Relaxed structures from a DFT study of these cases:
- an O vacancy with added 2 F near the interface of SiO2 on Si0.5Ge0.5(001) strained to Si
- an O vacancy near the interface of SiO2 on Si0.5Ge0.5(001) strained to Si

They can include metastable forms and reference structures, such as a clean host or a free molecule. Learned potentials proposed many of the starting structures, and made any amorphous part.

A periodic cell (F2Ge44H6O68Si89), relaxed in r2SCAN:
209
Lattice="10.8886 0 0 0 10.8886 0 0.5626 0.159 30.5215" pbc="T T T"
O 2.866 8.154 0.135
O 8.381 2.664 0.252
Si 4.396 4.143 0.634
Si 1.693 7.081 0.588
Si 3.936 9.316 0.626
Si 1.318 1.234 0.706
Si 9.138 9.098 0.742
Si 7.285 1.541 0.764
Si 9.451 3.778 0.839
Si 7.501 7.344 0.752
Si 2.8 5.391 1.869
Ge 5.623 8.224 1.937
Ge 5.722 2.796 2.047
Si 8.315 5.493 1.988
Ge 0.139 8.228 1.959
Si 2.813 10.874 2
Si 8.282 10.816 2.113
Ge 0.111 2.631 2.174
Ge 4.209 6.76 3.302
Ge 4.221 1.383 3.354
Si 1.536 4.079 3.394
Ge 9.715 6.787 3.422
Si 1.493 9.549 3.425
Si 7.026 4.157 3.466
Si 6.881 9.548 3.479
Ge 9.626 1.259 3.553
Si 2.88 8.172 4.735
Si 2.892 2.76 4.784
Si 8.327 2.761 4.846
Ge 0.173 5.393 4.846
Ge 5.563 5.431 4.824
Si 8.31 8.187 4.788
Ge 0.151 10.805 4.924
Ge 5.534 10.893 4.864
Ge 1.554 1.379 6.22
Ge 6.968 1.391 6.235
Si 4.204 4.077 6.226
Ge 1.573 6.814 6.204
Ge 6.979 6.82 6.218
Si 4.159 9.505 6.212
Si 9.668 4.062 6.251
Si 9.617 9.479 6.263
Ge 5.593 2.766 7.648
Si 2.879 5.419 7.623
Si 8.305 5.402 7.613
Ge 0.155 8.166 7.633
Ge 5.582 8.21 7.626
Si 2.846 10.849 7.621
Si 8.295 10.864 7.628
Ge 0.164 2.74 7.659
Ge 4.194 1.348 9.008
Si 1.564 4.079 9.035
Ge 4.208 6.801 9.046
Ge 9.657 6.761 9.021
Si 1.515 9.526 9.04
Si 6.958 9.55 9.038
Ge 9.635 1.344 9.054
Si 6.989 4.088 9.053
Si 2.9 2.743 10.428
Ge 11.056 5.381 10.433
Si 2.862 8.203 10.437
Si 8.308 8.172 10.376
Ge 5.567 10.886 10.444
Si 8.308 2.745 10.466
Ge 5.603 5.412 10.459
Ge 11.025 10.843 10.466
Ge 1.574 1.357 11.831
Si 9.692 4.058 11.85
Ge 1.546 6.785 11.838
Ge 7.008 6.819 11.838
Si 9.598 9.48 11.806
Si 4.184 9.555 11.842
Ge 6.915 1.401 11.883
Si 4.232 4.058 11.859
Ge 11.082 2.718 13.249
Si 2.916 5.408 13.237
Si 8.374 5.428 13.216
Ge 10.966 8.127 13.206
Ge 5.592 8.229 13.201
Si 8.224 10.793 13.174
Si 2.878 10.882 13.287
Ge 5.558 2.791 13.386
Ge 9.636 1.223 14.489
Si 1.476 9.457 14.54
Si 1.574 4.104 14.638
Ge 4.263 6.832 14.626
Si 7.09 4.17 14.674
Ge 9.624 6.79 14.73
Si 6.917 9.523 14.677
Ge 4.133 1.367 14.823
Si 8.403 2.638 15.923
Si 2.819 8.182 15.947
Si 10.959 10.714 15.872
Ge 11.085 5.391 16.064
Ge 5.869 5.748 16.082
Si 8.266 8.224 16.093
Si 2.931 2.994 16.221
Ge 5.631 10.871 16.18
O 1.069 0.913 16.592
F 5.742 2.807 16.663
Si 4.763 4.042 17.135
Si 10.051 3.616 17.229
Si 1.717 6.669 17.342
Si 7.346 1.175 17.437
Si 3.994 9.59 17.363
Si 9.446 9.745 17.378
Si 0.762 2.02 17.739
O 2.231 2.728 17.725
Ge 6.952 7.165 17.809
F 2.894 5.719 17.921
O 8.44 10.929 17.909
H 3.069 10.543 18.041
H 9.589 4.04 18.559
O 5.101 3.987 18.73
O 1.063 7.298 18.682
O 9.939 8.984 18.749
O 6.936 1.981 18.812
Si 5.335 8.541 18.91
O 11.205 1.2 19.058
Si 6.408 3.361 19.479
O 7.613 4.455 19.537
O 9.609 6.422 19.514
Si 10.612 7.703 19.481
Si 8.031 6.023 19.708
O 5.923 9.841 19.751
O 4.745 7.517 20.058
Si 10.936 1.238 20.648
O 9.349 1.182 21.018
O 5.906 3.052 20.964
O 11.059 8.151 20.967
O 0.696 2.609 21.17
O 7.757 6.366 21.286
Si 5.651 10.392 21.257
O 0.725 10.786 21.276
O 4.653 0.768 21.351
O 3.29 2.971 21.537
Si 4.565 7.655 21.667
Si 4.734 2.324 21.796
O 1.606 4.967 21.905
Si 10.959 9.451 21.927
O 7.059 10.875 21.858
O 3.036 7.275 22.025
Si 8.607 0.261 22.139
Si 1.805 3.349 22.072
O 4.959 9.175 22.085
O 9.381 9.728 22.19
O 5.51 6.64 22.486
Si 7.016 6.111 22.711
Si 2.331 6.07 22.84
O 7.01 4.547 23.161
O 5.208 2.527 23.335
O 0.819 9.164 23.321
O 8.731 0.998 23.563
O 1.533 2.826 23.574
O 3.475 5.242 23.631
O 1.332 6.675 23.949
O 7.677 6.972 23.913
Si 6.22 3.51 24.139
H 1.995 3.226 24.319
Si 0.666 8.048 24.478
O 10.01 7.747 24.748
Si 8.1 1.219 25.025
O 7.219 2.577 25
O 5.364 4.4 25.187
Si 3.929 5.128 25.167
Si 8.583 7.221 25.229
O 7.201 10.806 25.431
O 2.77 4.195 25.824
O 4.029 6.587 25.84
O 1.347 8.572 25.829
O 9.337 1.432 26.043
O 8.738 5.815 26.034
O 7.972 8.37 26.203
O 5.45 8.833 26.207
H 2.801 10.586 26.325
Si 6.893 9.558 26.43
O 0.779 2.678 26.669
Si 4.554 7.674 26.922
Si 2.143 9.43 26.943
Si 2.054 3.559 27.124
Si 10.176 2.235 27.159
O 9.383 3.614 27.502
Si 8.988 5.191 27.508
O 3.271 8.424 27.571
O 3.141 2.615 27.855
O 5.301 4.167 27.927
O 6.926 10.177 27.933
O 5.428 6.848 28.019
O 1.645 4.779 28.089
O 1.107 9.963 28.069
O 10.203 6.039 28.202
O 5.408 1.465 28.253
O 7.62 5.356 28.347
O 10.368 1.194 28.394
Si 4.592 2.831 28.529
Si 6.034 5.46 28.602
Si 6.173 0.24 29.002
Si 0.602 5.536 29.059
Si 11.028 10.765 29.086
O 9.914 9.744 29.684
O 1.421 6.73 29.779
H 7.761 7.278 29.843
O 5.104 10.225 29.82
O 7.261 0.919 29.977
O 4.444 3.13 30.116
O 10.931 4.468 30.123
H 2.444 2.281 30.213
O 5.758 5.395 30.206
O 0.951 0.32 30.408

A periodic cell (F2Ge44H6O68Si89), relaxed in r2SCAN:
209
Lattice="10.8886 0 0 0 10.8886 0 0.5626 0.159 30.5215" pbc="T T T"
O 2.848 8.166 0.142
O 8.362 2.674 0.254
Si 4.381 4.147 0.63
Si 1.678 7.088 0.592
Si 3.916 9.329 0.635
Si 1.302 1.248 0.709
Si 9.123 9.111 0.748
Si 7.267 1.548 0.766
Si 9.431 3.79 0.84
Si 7.482 7.359 0.759
Si 2.786 5.4 1.872
Ge 5.604 8.239 1.948
Si 8.294 5.504 1.993
Ge 0.122 8.237 1.964
Si 2.793 10.888 2.009
Ge 5.703 2.804 2.051
Si 8.264 10.828 2.121
Ge 0.089 2.641 2.179
Ge 4.188 6.774 3.311
Ge 4.2 1.398 3.365
Si 1.517 4.093 3.4
Ge 9.692 6.8 3.428
Si 1.47 9.563 3.431
Si 7.002 4.17 3.472
Si 6.862 9.563 3.49
Ge 9.603 1.275 3.564
Si 2.858 8.189 4.745
Si 2.872 2.777 4.795
Ge 5.541 5.445 4.835
Si 8.29 8.201 4.798
Si 8.303 2.778 4.857
Ge 0.151 5.409 4.852
Ge 0.13 10.82 4.934
Ge 5.515 10.91 4.876
Ge 1.532 1.395 6.231
Si 4.179 4.097 6.243
Ge 1.545 6.835 6.213
Ge 6.957 6.836 6.229
Si 4.136 9.525 6.223
Ge 6.945 1.41 6.252
Si 9.645 4.082 6.261
Si 9.597 9.495 6.276
Si 2.846 5.442 7.635
Si 8.283 5.422 7.629
Ge 5.559 8.229 7.636
Si 2.825 10.87 7.637
Si 8.275 10.879 7.641
Ge 0.141 2.759 7.668
Ge 5.571 2.788 7.668
Ge 11.021 8.186 7.654
Ge 4.166 1.375 9.03
Ge 9.628 6.783 9.042
Ge 9.615 1.362 9.065
Si 1.529 4.106 9.05
Si 6.971 4.111 9.076
Ge 4.176 6.826 9.054
Si 1.495 9.55 9.06
Si 6.934 9.567 9.051
Si 2.871 2.781 10.446
Si 8.275 8.191 10.401
Si 8.292 2.758 10.485
Ge 5.568 5.439 10.467
Ge 11.014 5.396 10.459
Si 2.844 8.23 10.459
Ge 5.549 10.909 10.456
Ge 11.009 10.873 10.487
Ge 1.524 6.798 11.843
Si 9.571 9.513 11.817
Ge 1.548 1.405 11.854
Ge 6.896 1.419 11.904
Si 4.207 4.092 11.884
Si 9.658 4.065 11.891
Ge 6.956 6.841 11.861
Si 4.174 9.587 11.864
Si 8.268 5.394 13.232
Ge 10.939 8.145 13.188
Ge 5.57 8.269 13.248
Si 8.208 10.824 13.206
Ge 11.076 2.757 13.311
Si 2.897 5.444 13.264
Si 2.889 10.952 13.292
Ge 5.534 2.811 13.405
Ge 9.585 1.28 14.537
Si 1.46 9.525 14.465
Ge 9.549 6.779 14.641
Si 1.613 4.125 14.702
Ge 4.223 6.877 14.666
Si 6.901 9.572 14.727
Si 6.986 4.172 14.771
Ge 4.151 1.424 14.885
Si 10.96 10.732 15.829
Si 2.771 8.3 15.915
Si 8.327 2.663 16.013
Ge 10.988 5.42 15.986
Si 8.25 8.177 16.055
Ge 5.753 5.73 16.166
Si 3.023 3.035 16.325
Ge 5.626 10.938 16.265
O 1.075 0.887 16.599
Si 10.062 3.635 17.221
Si 1.563 6.784 17.196
Si 9.516 9.635 17.294
Si 3.982 9.613 17.399
Si 7.428 1.105 17.535
Si 4.607 4.261 17.514
F 2.738 5.733 17.508
Si 0.758 2.011 17.725
O 2.242 2.684 17.772
Ge 6.97 7.136 17.8
O 8.488 10.791 17.792
O 5.824 3.259 17.971
H 3.084 10.54 18.145
H 9.712 4.07 18.581
O 1.098 7.234 18.681
O 10.006 8.928 18.691
Si 5.367 8.525 18.895
O 11.136 1.218 19.038
F 4.208 4.755 18.989
O 7.375 1.736 19.062
Si 6.674 3.166 19.353
O 7.708 4.406 19.532
O 9.633 6.401 19.525
Si 10.651 7.666 19.472
Si 8.058 5.991 19.69
O 5.991 9.816 19.727
O 4.755 7.527 20.048
Si 10.911 1.251 20.636
O 5.768 3.128 20.669
O 11.1 8.142 20.946
O 9.341 1.197 21.058
O 0.669 2.628 21.141
O 4.672 0.794 21.193
O 7.734 6.373 21.246
Si 5.66 10.407 21.206
O 0.712 10.793 21.241
O 3.25 2.972 21.463
Si 4.718 2.357 21.619
Si 4.558 7.685 21.651
O 1.59 4.987 21.881
Si 10.955 9.451 21.887
O 7.04 10.894 21.872
Si 1.786 3.366 22.033
O 3.031 7.295 22.008
O 4.924 9.221 22.041
Si 8.602 0.231 22.135
O 9.362 9.69 22.104
O 5.513 6.699 22.496
Si 7.012 6.137 22.682
Si 2.318 6.089 22.815
O 5.263 2.543 23.135
O 7.001 4.567 23.102
O 0.787 9.188 23.3
O 1.532 2.836 23.536
O 8.77 0.893 23.591
O 3.457 5.253 23.605
O 1.32 6.7 23.923
O 7.701 6.972 23.887
Si 6.213 3.494 24.038
H 1.975 3.248 24.285
Si 0.658 8.072 24.459
O 10.01 7.766 24.767
O 7.206 2.55 24.89
Si 8.086 1.198 25.011
O 5.326 4.321 25.114
Si 3.921 5.106 25.134
Si 8.579 7.228 25.221
O 7.165 10.812 25.448
O 2.746 4.202 25.805
O 4.065 6.553 25.826
O 1.359 8.609 25.794
O 8.729 5.823 26.031
O 9.297 1.452 26.051
O 7.947 8.37 26.191
O 5.425 8.831 26.211
Si 6.868 9.556 26.436
H 2.826 10.591 26.374
O 0.763 2.682 26.659
Si 4.543 7.655 26.915
Si 2.142 9.427 26.946
Si 2.039 3.564 27.11
Si 10.16 2.242 27.156
O 9.378 3.626 27.506
Si 8.982 5.203 27.506
O 3.245 8.383 27.558
O 3.134 2.626 27.838
O 5.301 4.171 27.914
O 6.904 10.166 27.943
O 5.42 6.85 28.024
O 1.629 4.779 28.084
O 1.091 9.947 28.067
O 5.398 1.469 28.249
O 10.197 6.052 28.198
O 7.616 5.367 28.348
O 10.363 1.194 28.383
Si 4.583 2.838 28.517
Si 6.029 5.463 28.601
Si 6.156 0.243 29.004
Si 0.592 5.541 29.057
Si 11.022 10.767 29.082
O 9.903 9.757 29.692
O 1.413 6.73 29.782
O 5.081 10.239 29.828
H 7.737 7.294 29.851
O 7.245 0.923 29.98
O 4.431 3.141 30.103
O 10.912 4.478 30.123
H 2.431 2.307 30.228
O 5.75 5.395 30.204
O 0.954 0.33 30.395

A periodic cell (F2Ge44H6O68Si89), relaxed in r2SCAN:
209
Lattice="10.8886 0 0 0 10.8886 0 0.5626 0.159 30.5215" pbc="T T T"
O 2.847 8.166 0.142
O 8.361 2.674 0.255
Si 4.38 4.147 0.63
Si 1.677 7.088 0.592
Si 3.916 9.329 0.635
Si 1.302 1.248 0.709
Si 9.123 9.11 0.748
Si 7.266 1.548 0.767
Si 9.43 3.79 0.84
Si 7.481 7.359 0.759
Si 2.786 5.4 1.872
Ge 5.604 8.239 1.948
Si 8.293 5.504 1.993
Ge 0.122 8.237 1.965
Si 2.793 10.888 2.009
Ge 5.702 2.804 2.051
Si 8.264 10.828 2.121
Ge 0.088 2.641 2.179
Ge 4.187 6.774 3.311
Ge 4.199 1.398 3.365
Si 1.516 4.093 3.4
Ge 9.691 6.8 3.428
Si 1.47 9.563 3.432
Si 7.002 4.17 3.472
Si 6.862 9.563 3.49
Ge 9.603 1.275 3.564
Si 2.857 8.189 4.745
Si 2.872 2.777 4.795
Ge 5.54 5.445 4.835
Si 8.29 8.201 4.798
Si 8.303 2.778 4.858
Ge 0.151 5.409 4.852
Ge 0.13 10.82 4.934
Ge 5.515 10.91 4.876
Ge 1.532 1.396 6.231
Si 4.179 4.097 6.243
Ge 1.545 6.835 6.213
Ge 6.957 6.836 6.229
Si 4.136 9.525 6.223
Ge 6.945 1.41 6.252
Si 9.645 4.082 6.262
Si 9.596 9.495 6.276
Si 2.846 5.442 7.635
Si 8.283 5.422 7.629
Ge 5.559 8.229 7.636
Si 2.825 10.871 7.637
Si 8.275 10.879 7.641
Ge 0.141 2.759 7.669
Ge 5.571 2.789 7.669
Ge 11.021 8.186 7.654
Ge 4.167 1.375 9.03
Ge 9.628 6.784 9.043
Ge 9.616 1.362 9.065
Si 1.529 4.106 9.05
Si 6.971 4.111 9.076
Ge 4.177 6.826 9.054
Si 1.495 9.55 9.06
Si 6.934 9.567 9.051
Si 2.872 2.781 10.446
Si 8.276 8.192 10.402
Si 8.293 2.759 10.485
Ge 5.569 5.439 10.468
Ge 11.015 5.397 10.459
Si 2.845 8.23 10.459
Ge 5.55 10.909 10.457
Ge 11.01 10.874 10.487
Ge 1.525 6.798 11.843
Si 9.572 9.513 11.817
Ge 1.55 1.406 11.855
Ge 6.897 1.419 11.904
Si 4.208 4.092 11.884
Si 9.659 4.066 11.891
Ge 6.957 6.841 11.861
Si 4.174 9.588 11.864
Si 8.27 5.395 13.232
Ge 10.94 8.145 13.188
Ge 5.571 8.269 13.248
Si 8.209 10.825 13.206
Ge 11.077 2.758 13.311
Si 2.898 5.444 13.264
Si 2.89 10.953 13.292
Ge 5.535 2.812 13.405
Ge 9.587 1.281 14.538
Si 1.461 9.525 14.465
Ge 9.55 6.78 14.641
Si 1.614 4.126 14.702
Ge 4.224 6.878 14.666
Si 6.902 9.572 14.727
Si 6.987 4.173 14.771
Ge 4.152 1.425 14.886
Si 10.961 10.733 15.83
Si 2.772 8.3 15.916
Si 8.328 2.663 16.013
Ge 10.989 5.421 15.986
Si 8.251 8.178 16.056
Ge 5.755 5.731 16.165
Si 3.024 3.037 16.326
Ge 5.627 10.939 16.266
O 1.076 0.889 16.599
Si 10.062 3.636 17.221
Si 1.565 6.784 17.198
Si 9.518 9.636 17.295
Si 3.983 9.614 17.398
Si 7.429 1.105 17.536
Si 4.609 4.263 17.513
F 2.738 5.732 17.512
Si 0.759 2.012 17.725
O 2.242 2.685 17.773
Ge 6.971 7.137 17.8
O 8.49 10.793 17.793
O 5.824 3.258 17.97
H 3.085 10.541 18.144
H 9.713 4.071 18.581
O 1.098 7.234 18.682
O 10.006 8.928 18.691
Si 5.367 8.525 18.895
O 11.136 1.219 19.038
F 4.214 4.76 18.989
O 7.374 1.736 19.062
Si 6.673 3.166 19.353
O 7.707 4.406 19.532
O 9.633 6.401 19.525
Si 10.651 7.666 19.472
Si 8.058 5.991 19.69
O 5.992 9.815 19.727
O 4.754 7.527 20.047
Si 10.91 1.25 20.636
O 5.766 3.127 20.668
O 11.1 8.142 20.947
O 9.34 1.196 21.057
O 0.667 2.628 21.142
O 4.672 0.793 21.192
O 7.734 6.374 21.247
Si 5.66 10.406 21.206
O 0.711 10.792 21.241
O 3.248 2.969 21.465
Si 4.717 2.356 21.619
Si 4.557 7.684 21.651
O 1.59 4.987 21.879
Si 10.954 9.451 21.887
O 7.04 10.894 21.872
Si 1.785 3.366 22.033
O 3.031 7.295 22.007
O 4.925 9.22 22.041
Si 8.602 0.23 22.135
O 9.362 9.689 22.104
O 5.512 6.696 22.494
Si 7.011 6.136 22.682
Si 2.317 6.089 22.814
O 5.264 2.541 23.134
O 7.001 4.565 23.101
O 0.786 9.188 23.3
O 1.528 2.84 23.537
O 8.77 0.892 23.591
O 3.456 5.252 23.605
O 1.319 6.7 23.922
O 7.697 6.971 23.888
Si 6.213 3.493 24.037
H 1.973 3.251 24.285
Si 0.656 8.071 24.458
O 10.008 7.765 24.762
O 7.207 2.55 24.89
Si 8.086 1.197 25.011
O 5.326 4.32 25.112
Si 3.92 5.106 25.134
Si 8.578 7.227 25.22
O 7.165 10.811 25.448
O 2.746 4.203 25.805
O 4.066 6.553 25.824
O 1.355 8.606 25.795
O 8.729 5.822 26.03
O 9.297 1.453 26.05
O 7.947 8.37 26.191
O 5.425 8.831 26.211
Si 6.868 9.555 26.436
H 2.823 10.588 26.37
O 0.763 2.682 26.659
Si 4.543 7.654 26.914
Si 2.14 9.426 26.945
Si 2.039 3.564 27.11
Si 10.16 2.242 27.156
O 9.377 3.625 27.506
Si 8.982 5.203 27.506
O 3.244 8.382 27.556
O 3.134 2.626 27.837
O 5.302 4.17 27.913
O 6.904 10.166 27.943
O 5.42 6.849 28.023
O 1.63 4.778 28.086
O 1.091 9.947 28.067
O 5.398 1.468 28.249
O 10.197 6.052 28.197
O 7.615 5.368 28.348
O 10.362 1.194 28.383
Si 4.584 2.838 28.516
Si 6.029 5.462 28.601
Si 6.156 0.243 29.004
Si 0.591 5.541 29.057
Si 11.022 10.767 29.081
O 9.903 9.757 29.692
O 1.413 6.731 29.782
O 5.081 10.239 29.828
H 7.737 7.294 29.851
O 7.245 0.923 29.98
O 4.431 3.14 30.103
O 10.911 4.479 30.124
H 2.431 2.307 30.229
O 5.75 5.394 30.204
O 0.955 0.33 30.394

A periodic cell (F2Ge44H6O68Si89, charge +1, net moment 1 μB), relaxed in r2SCAN:
209
Lattice="10.8886 0 0 0 10.8886 0 0.5626 0.159 30.5215" pbc="T T T"
O 2.851 8.16 0.139
O 8.364 2.67 0.247
Si 4.38 4.148 0.628
Si 1.681 7.085 0.588
Si 3.922 9.323 0.624
Si 1.305 1.24 0.706
Si 7.483 7.352 0.75
Si 9.122 9.105 0.738
Si 7.269 1.546 0.758
Si 9.437 3.782 0.83
Si 2.784 5.396 1.87
Ge 5.605 8.23 1.938
Ge 5.704 2.801 2.044
Si 8.296 5.497 1.981
Ge 0.121 8.233 1.957
Si 2.798 10.88 2
Si 8.262 10.822 2.112
Ge 0.088 2.633 2.172
Ge 4.189 6.768 3.303
Ge 4.201 1.39 3.354
Si 1.511 4.083 3.39
Ge 9.692 6.792 3.417
Si 1.472 9.557 3.423
Si 7.004 4.165 3.464
Si 6.86 9.555 3.478
Ge 9.601 1.268 3.555
Si 2.856 8.179 4.736
Si 2.864 2.762 4.78
Si 8.301 2.768 4.849
Ge 0.145 5.396 4.843
Ge 5.538 5.437 4.827
Si 8.286 8.191 4.784
Ge 0.127 10.812 4.923
Ge 5.51 10.898 4.865
Ge 1.526 1.384 6.226
Ge 6.939 1.398 6.238
Si 4.165 4.083 6.221
Ge 1.541 6.82 6.2
Ge 6.954 6.829 6.22
Si 4.133 9.513 6.216
Si 9.639 4.073 6.256
Si 9.591 9.486 6.258
Ge 5.55 2.774 7.641
Si 2.838 5.421 7.62
Si 8.275 5.413 7.621
Ge 5.556 8.217 7.632
Ge 11.012 8.171 7.629
Si 2.815 10.851 7.628
Si 8.267 10.865 7.626
Ge 11.023 2.749 7.664
Ge 4.156 1.361 9.012
Si 1.518 4.097 9.049
Si 6.938 4.099 9.043
Ge 4.175 6.796 9.035
Ge 9.623 6.78 9.031
Si 1.486 9.517 9.042
Si 6.935 9.557 9.047
Ge 9.603 1.348 9.051
Si 8.245 2.745 10.44
Si 2.864 2.762 10.433
Si 2.833 8.181 10.435
Si 8.273 8.179 10.402
Ge 5.542 10.902 10.442
Ge 5.563 5.421 10.469
Ge 11.007 5.403 10.457
Ge 10.993 10.838 10.458
Ge 1.529 1.368 11.815
Si 9.579 4.08 11.822
Si 4.175 9.536 11.809
Si 9.57 9.497 11.823
Ge 6.875 1.422 11.899
Si 4.192 4.072 11.88
Ge 1.526 6.781 11.872
Ge 6.955 6.827 11.864
Ge 10.962 2.725 13.167
Ge 10.947 8.148 13.218
Ge 5.561 8.249 13.238
Si 8.181 10.812 13.188
Si 2.874 10.869 13.218
Si 2.879 5.383 13.292
Si 8.269 5.403 13.261
Ge 5.522 2.816 13.422
Ge 9.547 1.29 14.502
Si 1.487 9.508 14.512
Si 1.454 4.018 14.579
Ge 9.596 6.767 14.69
Ge 4.224 6.857 14.666
Si 6.914 9.551 14.717
Ge 4.182 1.268 14.786
Si 6.981 4.185 14.809
Si 11.011 10.846 15.789
Si 2.518 2.468 16.02
Si 8.344 2.678 16.029
Ge 11.067 5.386 16.034
Si 2.782 8.23 15.964
Si 8.373 8.283 16.058
Ge 5.9 5.908 16.189
F 3.863 3.855 16.326
Ge 5.646 10.894 16.279
O 1.121 1.199 16.435
Si 10.022 3.696 17.3
Si 1.71 6.658 17.265
Si 9.624 9.76 17.333
Si 3.978 9.593 17.408
Si 7.432 1.125 17.538
Si 4.622 4.625 17.585
O 2.28 2.736 17.681
Si 0.755 2.139 17.82
Ge 7.082 7.309 17.834
O 8.539 10.86 17.878
H 3.058 10.55 18.096
O 5.473 3.459 18.265
H 9.632 4.122 18.647
O 10.169 8.956 18.649
F 3.594 5.118 18.681
O 1.182 7.132 18.739
Si 5.39 8.588 18.925
O 0.355 1.151 19.019
O 7.25 1.854 19.001
Si 6.591 3.264 19.429
O 7.628 4.51 19.473
O 9.659 6.45 19.525
Si 10.736 7.67 19.472
Si 8.079 6.07 19.713
O 5.97 9.902 19.735
O 4.846 7.538 20.067
Si 10.976 1.242 20.633
O 5.848 3.179 20.834
O 11.149 8.168 20.948
O 9.398 1.206 21.02
O 0.739 2.646 21.059
Si 5.684 10.45 21.242
O 4.699 0.837 21.27
O 7.785 6.377 21.283
O 0.773 10.804 21.265
O 3.295 3.019 21.478
Si 4.746 2.391 21.721
Si 4.611 7.699 21.674
O 1.62 5.013 21.867
Si 10.999 9.463 21.908
O 7.09 10.926 21.85
Si 1.812 3.394 22.015
O 3.081 7.301 21.997
Si 8.648 0.267 22.13
O 4.971 9.239 22.057
O 9.408 9.725 22.109
O 5.558 6.707 22.514
Si 7.054 6.144 22.723
Si 2.358 6.103 22.815
O 7.033 4.576 23.146
O 5.249 2.569 23.244
O 0.819 9.196 23.32
O 1.51 2.84 23.496
O 8.79 0.959 23.571
O 3.49 5.258 23.605
O 1.359 6.714 23.917
O 7.742 6.996 23.907
Si 6.239 3.524 24.108
H 1.933 3.232 24.268
Si 0.697 8.076 24.48
O 10.053 7.76 24.788
O 7.234 2.567 24.94
Si 8.114 1.209 25.014
Si 3.93 5.126 25.149
O 5.361 4.382 25.16
Si 8.617 7.237 25.248
O 7.203 10.806 25.416
O 2.759 4.199 25.792
O 4.04 6.579 25.831
O 1.407 8.609 25.807
O 9.33 1.437 26.049
O 8.743 5.823 26.041
O 7.989 8.385 26.209
O 5.461 8.823 26.187
Si 6.894 9.562 26.424
H 2.835 10.62 26.382
O 0.775 2.685 26.643
Si 4.565 7.669 26.913
Si 2.172 9.446 26.96
Si 2.048 3.569 27.102
Si 10.18 2.239 27.157
O 9.389 3.618 27.504
Si 8.989 5.194 27.516
O 3.291 8.421 27.574
O 3.134 2.629 27.837
O 5.298 4.172 27.919
O 6.911 10.186 27.923
O 5.442 6.849 28.009
O 1.632 4.787 28.068
O 1.109 9.947 28.076
O 10.196 6.048 28.211
O 5.393 1.47 28.251
O 10.386 1.197 28.387
O 7.62 5.349 28.354
Si 4.581 2.839 28.52
Si 6.034 5.46 28.601
Si 6.159 0.245 28.997
Si 0.599 5.537 29.055
Si 11.031 10.763 29.085
O 9.904 9.753 29.683
O 1.421 6.726 29.779
H 7.736 7.288 29.842
O 5.093 10.229 29.819
O 7.247 0.922 29.974
O 4.425 3.14 30.107
O 10.931 4.466 30.121
H 2.426 2.294 30.216
O 5.746 5.399 30.203
O 0.95 0.314 30.41
